Task: estimate the DFT (PBEsol) result for TaSiC2 (P3m1).
Answer: volume 12.1 Å³/atom

Q: What does DFT (PBEsol) give for RbGaO2 (Fd-3m) (under biaxial strain of -2% in the (001) plane) (remark: doubtful)?
A: The hole mass (harmonic mean over directions) is 1.829 m_e and the mean in-plane stress, positive in tension is -0.646 GPa.

Task: estimate the LAK result for Cr3Si-type Nb3Pt.
Answer: density of states within about 0.2 eV of the Fermi level 1.208 states/eV per atom

Q: What does GW (G0W0 from PBE) give for BaMg2Bi2 (P-3m1)?
A: The calculated band gap is 1.06 eV.

Q: What does PBE+D3(BJ) give for WMo2S6 (P3m1) (+1% uniaxial strain along [11-20])?
A: The hole mass (harmonic mean over directions) is 0.658 m_e, the energy relative to the unstrained cell is 1.104 meV/atom and the uniaxial stress, positive in tension is 2.145 GPa.

Q: What does DFT (PBE) give for PZT 50/50 (Pb2ZrTiO6) (P4mm) (uniaxial strain ε = -0.75% along [100]) (remark: doubtful)?
A: The hole mass (harmonic mean over directions) is 0.486 m_e.

Task: estimate the DFT (PBE) result for MgZnSi2O6 (Pmc21) (on the lattice of MgZnGe2O6).
Answer: mean electron mass 0.28 m_e

Q: What does DFT (PBE) give for WCu (P4/nmm)?
A: The density of states within about 0.2 eV of the Fermi level is 0.526 states/eV per atom and the mean Fermi velocity is 3.999 10⁵ m/s.

Q: What does PET-OMAD-S (machine-learned potential) give for Pb2SiC (Cm)?
A: The shear modulus (Hill average) is 14.88 GPa, the Young's modulus (Hill average) is 40.99 GPa, the Poisson's ratio (Hill average) is 0.377, the longitudinal speed of sound in a polycrystal is 2.919 km/s, the transverse speed of sound in a polycrystal is 1.298 km/s and the elastic Debye temperature is 157.2 K.

Q: What does PET-OMAD-S (machine-learned potential) give for ordered GaP0.8As0.2 (R3m) (applied [0001]–[1-100] shear of +3%)?
A: The energy relative to the unstrained cell is 2.233 meV/atom and the shear stress is 1.134 GPa.

Task: estimate the PBEsol+D3(BJ) result for ordered Mg0.5Cd0.5Te (P3m1) (remark: doubtful).
Answer: mean electronic relative permittivity 6.978 and long-wavelength refractive index (mean over directions) 2.642

Q: What does hybrid DFT (HSE06) give for rutile titanium dioxide (P42/mnm) (ε = +2% along [100], all other strain components zero)?
A: The calculated smallest direct gap is 3.385 eV.
In experiments on unstrained TiO2 (rutile, P42/mnm), the smallest direct gap is 3.2 eV.